| formula | system | functional | remark | Fermi contact term for ¹¹⁵In [MHz] | ¹¹⁵In hyperfine coupling tensor principal component (smallest in magnitude) [MHz] | intermediate-magnitude principal value of the ¹¹⁵In hyperfine tensor [MHz] | ¹¹⁵In hyperfine coupling tensor principal component (largest in magnitude) [MHz] |
|---|---|---|---|---|---|---|---|
| low-density amorphous structure of InGaZnO4 at 4.75 grams per cubic centimetre | In atom (neighbours O at 2.04, 2.16 and 2.16 Å; nearest metal Zn at 2.96 Å; 1.96 Å from the defect) with the most spin in its sphere at an O vacancy (charge +1; the missing O was bonded to 2 In and 1 Zn; nearest metals In at 2.0 Å, In at 2.5 Å, Zn at 2.7 Å, Ga at 3.3 Å and In at 3.6 Å) | HSE06 on r2SCAN geometries | not checked against measurements; a learned potential made the glass; this method's Ga and In couplings were 30 to 70% too small in two measured radicals; the isotropic part lacks core polarization; this form is never the stable one in HSE06 | 4863 | 4760 | 4766 | 5064 |